Calculated properties

Within hybrid DFT (HSE06), a (11-20)-oriented rhombohedral SrCaNF surface (#160) (d_slab = 7.2 Å) is found to have a mean distance to the nearest neighbour of 2.299 Å, a distance between the film's outermost nuclei of 5.565 Å and a shortest distance between two atoms of 2.227 Å.